We ran PET-OMat-S (machine-learned potential) on orthorhombic zinc monoantimonide [Pbca, orthorhombic] and found that its enthalpy of formation is -0.02 eV/atom. Experimentally, it has a formation enthalpy of -3.5 kcal/mol (298 K).
We ran MS2 on tetragonal TiHfSr$_{2}$O$_{6}$ [I4/m, tetragonal] (remark: doubtful: it includes the strain energy of another functional's geometry) and found that its enthalpy of formation is -3.46 eV/atom.
We ran PET-OMat-S (machine-learned potential) on monoclinic VTiSi$_{4}$ [P2$_{1}$/m, monoclinic] and found that its enthalpy of formation is -0.43 eV/atom.
When cubic strontium fluoride [Fm$\bar{3}$m, cubic] is calculated with DFT-LDA (remark: doubtful: it includes the strain energy of another functional's geometry), the enthalpy of formation is -4.20 eV/atom. In experiments on it, the formation enthalpy is -1218 kJ/mol (298 K).
We ran PBE+D3(BJ) on CdSnO3 [C2/m] (remark: doubtful: it includes the strain energy of another functional's geometry) and found that its enthalpy of formation is -1.41 eV/atom.
When orthorhombic Zn$_{3}$SeTe$_{2}$ [C222, orthorhombic] is calculated with PET-MAD-S 1.6 (machine-learned potential), the enthalpy of formation is -0.67 eV/atom.
When BeZn3S3Se [R3m] is calculated with DFT-LDA (remark: doubtful: it includes the strain energy of another functional's geometry), the enthalpy of formation is -0.81 eV/atom.
When monoclinic ZnMgCl$_{4}$ [Pc, monoclinic] is calculated with SevenNet-l3i5 (machine-learned potential), the enthalpy of formation is -1.50 eV/atom.
We ran rVV10 on ZnSiO3 [C2/m] (remark: doubtful: it includes the strain energy of another functional's geometry) and found that its enthalpy of formation is -2.19 eV/atom. When ZnSiO3 (phase not stated) is measured, the formation enthalpy is -1260 kJ/mol, or -2.612 eV/atom (298 K).
We ran DFT-LDA on r-BN [R3m] and found that its enthalpy of formation is -1.57 eV/atom. When it is measured, the formation enthalpy is -247.6 kJ/mol (r-BN (rhombohedral), 298 K, derived from measured w-BN to r-BN transformation enthalpy, transformation enthalpy calorimetry).
We ran PET-OMat-S (machine-learned potential) on a sheet of CrTaSe4 [Pmn21] (1 layer) (remark: doubtful: it includes the strain energy of another functional's geometry) and found that its enthalpy of formation is -0.66 eV/atom.
When HfZrSe2Te2 [P2/m] is calculated with DFT (PBE) (remark: doubtful: it includes the strain energy of another functional's geometry), the enthalpy of formation is -1.07 eV/atom.
When Ti3IrSi4 [Pm] is calculated with PET-MAD-S 1.6 (machine-learned potential), the enthalpy of formation is -0.65 eV/atom.
When K2PdH4 [I4/mmm] is calculated with DFT (PBEsol), the enthalpy of formation is -0.32 eV/atom.
When monoclinic yttrium niobate [P2/c, monoclinic] is calculated with SevenNet-l3i5 (machine-learned potential), the enthalpy of formation is -3.08 eV/atom.
We ran DFT (PBE) on rhombohedral In$_{2}$PAs [R3m, rhombohedral] and found that its enthalpy of formation is -0.23 eV/atom.